With r2SCAN+rVV10, we obtain for Sb15Se85 glass (remark: a learned potential made the glass) a harmonic heat capacity (100 K) of 0.218 J/(g K), a harmonic heat capacity (150 K) of 0.252 J/(g K), a harmonic heat capacity (200 K) of 0.268 J/(g K), a harmonic heat capacity (250 K) of 0.276 J/(g K), a harmonic heat capacity (300 K) of 0.280 J/(g K) and a harmonic heat capacity (400 K) of 0.285 J/(g K).
Calculations on amorphous Hf44Al29Si17Zr10 oxynitride with 19% N with r2SCAN+rVV10 (remark: a learned potential made the glass) yield a harmonic heat capacity (100 K) of 0.138 J/(g K), a harmonic heat capacity (150 K) of 0.215 J/(g K), a harmonic heat capacity (200 K) of 0.279 J/(g K), a harmonic heat capacity (250 K) of 0.329 J/(g K), a harmonic heat capacity (300 K) of 0.368 J/(g K) and a harmonic heat capacity (400 K) of 0.421 J/(g K).
Calculations on 68.2ZnO·13.6In2O3·18.2WO3 glass with r2SCAN+rVV10 (remark: a learned potential made the glass) yield a harmonic heat capacity (500 K) of 0.461 J/(g K) and a harmonic heat capacity (600 K) of 0.475 J/(g K).
Calculations on Si0.76Ca0.24O1.324N0.291 glass with r2SCAN+rVV10 (remark: a learned potential made the glass) yield a harmonic heat capacity (500 K) of 0.932 J/(g K) and a harmonic heat capacity (600 K) of 0.988 J/(g K).
With r2SCAN+rVV10, we obtain for 40.3Al2O3·56.1ZrO2·3.6Ta2O5 glass (remark: a learned potential made the glass) a harmonic heat capacity (500 K) of 0.671 J/(g K) and a harmonic heat capacity (600 K) of 0.700 J/(g K).
With r2SCAN+rVV10, we obtain for Si18As19Sb5Se58 glass (remark: a learned potential made the glass) a harmonic heat capacity (500 K) of 0.339 J/(g K) and a harmonic heat capacity (600 K) of 0.342 J/(g K).
With DFT-r2SCAN, we obtain for non-crystalline W50Nb12B38 (remark: a learned potential made the glass) a harmonic heat capacity (100 K) of 0.104 J/(g K), a harmonic heat capacity (150 K) of 0.137 J/(g K), a harmonic heat capacity (200 K) of 0.160 J/(g K), a harmonic heat capacity (250 K) of 0.177 J/(g K), a harmonic heat capacity (300 K) of 0.189 J/(g K) and a harmonic heat capacity (400 K) of 0.205 J/(g K).
With DFT-r2SCAN, we obtain for non-crystalline Co66Ta12B22 (remark: a learned potential made the glass) a harmonic heat capacity (100 K) of 0.181 J/(g K), a harmonic heat capacity (150 K) of 0.251 J/(g K), a harmonic heat capacity (200 K) of 0.293 J/(g K), a harmonic heat capacity (250 K) of 0.321 J/(g K), a harmonic heat capacity (300 K) of 0.339 J/(g K) and a harmonic heat capacity (400 K) of 0.361 J/(g K).
Calculations on non-crystalline Co45Fe29Ta5B21 with DFT-r2SCAN (remark: a learned potential made the glass) yield a harmonic heat capacity (500 K) of 0.435 J/(g K) and a harmonic heat capacity (600 K) of 0.443 J/(g K).
With r2SCAN+rVV10, we obtain for 77HfO2·12TiO2·11SiO2 glass (remark: a learned potential made the glass) a harmonic heat capacity (100 K) of 0.126 J/(g K), a harmonic heat capacity (150 K) of 0.190 J/(g K), a harmonic heat capacity (200 K) of 0.240 J/(g K), a harmonic heat capacity (250 K) of 0.279 J/(g K), a harmonic heat capacity (300 K) of 0.308 J/(g K) and a harmonic heat capacity (400 K) of 0.346 J/(g K).
With r2SCAN+rVV10, we obtain for Ge6Sb6Te88 glass (remark: a learned potential made the glass) a harmonic heat capacity (500 K) of 0.200 J/(g K) and a harmonic heat capacity (600 K) of 0.200 J/(g K).
With r2SCAN+rVV10, we obtain for Si35C42H23 glass (at.%, 2.383 g/cm3) (remark: a learned potential made the glass) a harmonic heat capacity (500 K) of 1.17 J/(g K) and a harmonic heat capacity (600 K) of 1.26 J/(g K).
With r2SCAN+rVV10, we obtain for 51.9ZrO2·32HfO2·10.5Y2O3·5.5TiO2 glass (remark: a learned potential made the glass) a harmonic heat capacity (100 K) of 0.152 J/(g K), a harmonic heat capacity (150 K) of 0.235 J/(g K), a harmonic heat capacity (200 K) of 0.301 J/(g K), a harmonic heat capacity (250 K) of 0.349 J/(g K), a harmonic heat capacity (300 K) of 0.383 J/(g K) and a harmonic heat capacity (400 K) of 0.426 J/(g K).
Calculations on amorphous Hf49Ti23Zr16Sc12 oxide with r2SCAN+rVV10 (remark: a learned potential made the glass) yield a harmonic heat capacity (500 K) of 0.435 J/(g K) and a harmonic heat capacity (600 K) of 0.450 J/(g K).
Calculations on amorphous Ta50Ti42Nb8 oxide with r2SCAN+rVV10 (remark: a learned potential made the glass) yield a harmonic heat capacity (100 K) of 0.158 J/(g K), a harmonic heat capacity (150 K) of 0.240 J/(g K), a harmonic heat capacity (200 K) of 0.304 J/(g K), a harmonic heat capacity (250 K) of 0.352 J/(g K), a harmonic heat capacity (300 K) of 0.389 J/(g K) and a harmonic heat capacity (400 K) of 0.437 J/(g K).
With r2SCAN+rVV10, we obtain for (ZnO)0.883(In2O3)0.117 glass (remark: a learned potential made the glass) a harmonic heat capacity (500 K) of 0.517 J/(g K) and a harmonic heat capacity (600 K) of 0.530 J/(g K).